Simulation summary

With PBEsol, we obtain for Ca₄Se₃O (space group No. 221) (remark: doubtful: the cell and its end members may not have kept one structure) a ΔE_mix vs. Fm3̄m CaO and Fm3̄m CaSe of 258.6 meV atom⁻¹.